DFT results

Within r²SCAN, a Zn atom (bonded to 4 O; to 3 O without the defect; 3.47 Å from the defect) at an O vacancy holding one H (charge -1; as H on metal; the missing O was bonded to 1 In, 1 Ga and 2 Zn; nearest metals Zn at 1.9 Å, Zn at 2.1 Å, In at 2.7 Å, Ga at 2.7 Å and Zn at 3.1 Å) in InGaZnO4 in the amorphous state (remark: not checked against measurements; a learned potential made the glass; metals trap two of the electrons, and in HSE06 such forms are almost never as stable as charge +1; without the cell's charged background, about 0.2 eV higher per unit of positive charge; with the core hole its sign may differ) is found to have an initial-state zinc 1s core-electron binding energy minus its mean value in the film without defects of -0.59 eV and an initial-state zinc 1s core-electron binding energy minus that of the same atom without the defect of -0.79 eV.

A Zn atom (bonded to 4 O; 2.97 Å from the defect) at interstitial H (charge -1; as H on metal; nearest metals Ga at 1.6 Å, Zn at 2.1 Å, Zn at 3.0 Å, In at 3.2 Å and Zn at 3.3 Å) in a-In–Ga–Zn–O with cation ratio In:Ga:Zn = 1:1:2 was studied in r²SCAN (remark: not checked against measurements; a learned potential made the glass; usually not the lowest form at this charge; includes a lasting rearrangement of the glass; without the cell's charged background, about 0.2 eV higher per unit of positive charge; with the core hole its sign may differ), where its initial-state zinc 1s core-electron binding energy minus its mean value in the film without defects equals -0.22 eV and its initial-state zinc 1s core-electron binding energy minus that of the same atom without the defect equals 0.18 eV.